Computed values

| crystal | space group | case | functional | result |
|---|---|---|---|---|
| In4Se3 | Pnnm | - | r²SCAN+rVV10 | volume per atom 27.7 Å^3/atom |
| (211) In2Se2S surface | I41md | - | r²SCAN+rVV10 | surface energy 0.46 J/m² |
| Sr3Ni4 | C2/m | - | r²SCAN+rVV10 | crystal density 4.44 g cm⁻³; energy relative to the most stable decomposition products 88 meV per atom; atomisation energy per atom 3.57 eV per atom; DOS at E_F 0.73 per eV per atom |
| (11-24) LiNiGe surface | P63/mmc | spin-unpolarized | r2SCAN | surface energy 0.84 J/m² |
| KNaTaNbO6 | P42mc | - | r2SCAN | ΔH_f -2.82 eV per atom |
| Ta4VC5 | I4/m | - | r2SCAN | total magnetic moment per atom 0.00 μ_B/atom |
| (0001) In4Hf9N6 surface | P-6m2 | - | the study of adsorption in BEEF-vdW (on RPBE's structures) | Bayesian error estimate σ for the adsorption energy of hydrogen (BEEF-vdW) 0.10 eV |
| Sr8ON4 | F-43m | - | r²SCAN+rVV10 | volume per atom 24.9 Å^3/atom |
| La2MgSiN4 | P21/m | - | HSE06 | theoretical direct gap E_g^dir 1.87 eV; theoretical band-gap energy (incl. SOC) 1.83 eV |
| (221) BaHg surface | Pm-3m | - | r2SCAN | surface energy 0.51 J/m² |
| Ti3V2Re4Pd | P4/mmm | (112) surface | r2SCAN | E_vac − E_F 3.97 eV |
| Rb3BaSrTaO6 | C2 | - | r2SCAN | G-modulus 35 GPa; Young's modulus of elasticity 89 GPa |